## CsTlF3 (space group #225)
DFT (LDA) results
heat of formation: -2.40 eV atom⁻¹

## Hf3ZrS4Se4 (space group #156), 2D sheet, 1-layer-thick film
PBE+D3(BJ) results
heat of formation: -1.41 eV atom⁻¹

## GaAlPAs (space group #156), Si_{Ga} center (next to 3 As and 1 P), substitution level 1/8
DFT-r2SCAN results
energy of substitution: 1.64 eV

## HInO2 (space group Pmn21), (100) surface, 4.9 Å film
SevenNet-0+D3(BJ) (machine-learned potential) results
surface energy per unit area: 1.46 J m⁻²

## InGaS2 (space group #160)
DFT-PBEsol results
calculated E_g^dir: 0.949 eV

## (11-20) wurtzite InP surface, 4.1 Å slab
DFT-PBEsol results
conduction band minimum below the vacuum level: 3.67 eV
expt.: InP (zinc blende, F-43m): electron affinity = 4.38 eV (300 K)

## MgZnSSe (space group #156)
DFT-PBEsol results
calculated electronic band gap: 1.84 eV

## (0001) hexagonal close-packed Ru surface, 17.2 Å slab
DFT-PBE results
mean nearest-neighbor separation: 2.628 Å
vertical distance between the film's topmost and bottommost nuclei: 14.90 Å
separation of the closest pair of atoms: 2.596 Å

## (010) SnSiO4 surface (space group #65), 13.0 Å slab
DFT-PBEsol results
valence band maximum below the vacuum level: 7.29 eV

## Cs2PdI6 (space group I4/mmm), (100) surface, 4.6 Å film
HSE06@PBE results
calculated E_g^dir: 1.770 eV

## CdI2-type GeI2 (space group #164), 2D sheet, 1-layer-thick film
rev-vdW-DF2 results
mean nearest-neighbor separation: 3.014 Å
thickness t measured between outermost atomic centres: 3.530 Å
cell length a: 4.232 Å

## Sn3S4Se2 (space group #12)
DFT-PBE results
remark: doubtful: it includes the strain energy of another functional's geometry
heat of formation: -0.33 eV atom⁻¹

## (010) CsGeBr2Cl surface (space group #8), 12.0 Å slab
DFT-r2SCAN results
mean nearest-neighbor separation: 2.688 Å
vertical distance between the film's topmost and bottommost nuclei: 11.27 Å
separation of the closest pair of atoms: 2.323 Å

## WSe2 (space group #194), V_{W}^{×} center, -1.2% biaxial strain in the (0001) plane, 24-atom supercell
DFT (LDA) results
total spin moment per cell: 0.000 μ_B
maximum site-projected spin moment: 0.000 μ_B

## (100) Ni6SiSe2 surface (space group #107), 7.1 Å slab
DFT-PBEsol results
mean density of states in a window of roughly ±0.2 eV centred on E_F: 0.875 states/eV per atom

## CdHgZnSe3 (space group #44), V_{Cd}^{×} center, supercell size: 30 atoms
DFT-PBEsol results
mean outward relaxation of the nearest neighbours around the defect: -0.267 Å
largest host-atom relaxation distance: 0.348 Å